At the PBE level, Cs2PdBi2 in P4/mmm shows a computed band gap of 0.00 eV.
At the HSE06 level, IO₂ in No. 5 shows a computed band gap of 3.47 eV.
According to PBE, Sn2Sb4Te5 in R-3m has a computed band gap of 0.00 eV.
At the DD-r2SCANH with spin-orbit coupling level, La(CN2)Cl in P21/m shows a computed band gap of 5.48 eV.